First-principles data

- trigonal TaPtS3Se in P3m1, chlorine atom occupying a sulfur lattice site (site 2 of 3), substituted fraction x = 1/12: PW91 density of states within about 0.4 eV of the Fermi level 0.413 states/eV per atom